Computed values

Task: estimate the PBEsol result for a two-dimensional structure of ordered Ta₀.₇₅Nb₀.₂₅S₂ (remark: doubtful).
Answer: near-Fermi-level density of states (DOS, window half-width ≈ 0.4 eV) 0.599 states/eV per atom

Task: estimate the r2SCAN result for a thin (101)-oriented layer of Hf₂Si (dihafnium silicide) (~10 Å thick).
Answer: near-Fermi-level density of states (DOS, window half-width ≈ 0.2 eV) 0.532 states/eV per atom

Task: estimate the HSE06 result for scheelite-type lutetium vanadate (space group I4₁/a).
Answer: theoretical E_gap 4.06 eV
When LuVO4 (I41/amd) is measured, the band gap is 3.8 eV (single crystal).

Task: estimate the PBEsol result for the (11-20) surface of ZrSiC2 (space group P63mc) (8.2 Å film).
Answer: ionisation energy 3.71 eV

Q: What does r2SCAN give for trigonal BrCrLiP (space group P3m1)?
A: The theoretical E_gap is 0.71 eV.

Q: What does r2SCAN give for zinc-blende Si₀.₅Ge₀.₅?
A: The longitudinal sound speed in the polycrystalline material is 6.593 km/s, the aggregate shear-wave velocity V_S is 4.049 km/s and the Debye temperature from elastic constants is 480.0 K.

Task: estimate the PBE result for hexagonal MoN₂Nb (space group P6₃/mmc).
Answer: C33 755.5 GPa and C44 248.4 GPa

Q: What does PBEsol give for the neutral Si vacancy (site 4 of 5) in monoclinic ordered Si₂.₅Ge₀.₅C₂ (space group Cm) (30-atom host supercell, chemical potentials taken from the elemental phases)?
A: The formation energy E_f is 4.51 eV.

Q: What does PBEsol give for a neutral vacancy in bcc columbium (supercell size: 32 atoms) (remark: doubtful)?
A: The near-Fermi-level density of states (DOS, window half-width ≈ 0.4 eV) is 1.230 states/eV per atom.

Task: estimate the PBEsol result for the (0 0 1) face of orthorhombic SnC (tin monocarbide) (space group Pnnm) (slab thickness = 5.3 Å).
Answer: vacuum work function 4.44 eV

Q: What does PBEsol give for Ga replacing Ir in rutile iridium(IV) oxide (1 of 8 replaced)?
A: The near-Fermi-level density of states (DOS, window half-width ≈ 0.4 eV) is 0.450 states/eV per atom.

Q: What does PBEsol give for CrAsBr (space group R3m)?
A: The length of lattice vector a is 7.086 Å and the lattice constant c is 17.04 Å.